Computed values

crystal  symmetry  system  theory  remark  substitution energy [eV]
D022 NbPd₃  -  In dopant on a Nb site (In_Nb), 1 of 9 replaced  HSE06  -  -0.28
triclinic MgCd₂Se₃  No. 1  Bi dopant on a Se site (Bi_Se) (site 1 of 6), 1 of 12 replaced  GAM  doubtful: it includes the strain energy of another functional's geometry  2.92
trigonal MoSTe  No. 156  Se dopant on a S site (Se_S) (site 1 of 3), 1 of 12 replaced  rVV10  -  0.41
Ba3SrMg8  P3m1  La substituting for Ba (next to 3 Ba, 12 Mg and 1 Sr), 1 in 9  vdW-DF  doubtful: it includes the strain energy of another functional's geometry  0.34
monoclinic Ge₅Si₂  No. 8  B dopant on a Si site (B_Si) (site 3 of 4), 1 of 12 replaced  r²SCAN  doubtful  0.98
cinnabar (mercury sulfide)  No. 154  W dopant on a Hg site (W_Hg), 1 of 12 replaced  rVV10  -  1.64
rhombohedral Tl₂InTiCl₆  No. 148  Pt dopant on a Ti site (Pt_Ti), 1 of 4 replaced  MS-PBEl  doubtful: it includes the strain energy of another functional's geometry  4.71
infinite-layer SrCuO₂  No. 123  Zn dopant on a Cu site (Zn_Cu), 1 of 8 replaced  PET-OMAD-S (machine-learned potential)  -  -1.03
trigonal BaLaPd₂Ga₂  No. 164  Au dopant on a Pd site (Au_Pd), 1 of 8 replaced  r²SCAN  doubtful  -0.04
wurtzite-stannite copper cadmium germanium sulfide  No. 31  Ga dopant on a Ge site (Ga_Ge), 1 of 4 replaced  PBEsol  -  -0.59
HfZrCN  P3m1  W substituting for Hf (next to 6 C), 1 in 8  PET-OMAD-S (machine-learned potential)  -  0.95
trigonal silver hydrogen phosphate (Ag₂HPO₄)  No. 151  Li dopant on an Ag site (Li_Ag) (5-fold site), 1 of 6 replaced  r2SCAN+rVV10  -  -3.41
monoclinic silica (SiO₂)  No. 12  Ga dopant on a Si site (Ga_Si) (site 2 of 3), 1 of 12 replaced  HSE06  doubtful: it includes the strain energy of another functional's geometry  6.82
monoclinic SbAs₃Te₆  No. 11  Si dopant on a Sb site (Si_Sb), 1 of 4 replaced  r2SCAN+D3(BJ)  doubtful  0.87
orthorhombic BaAg₂SiSe₂Te₂  No. 42  Cl dopant on a Se site (Cl_Se), 1 of 8 replaced  HSE06  doubtful  0.77
monoclinic Cu₂CdSnS₂Se₂  No. 5  Pb dopant on a Sn site (Pb_Sn), 1 of 4 replaced  PBEsol  -  0.74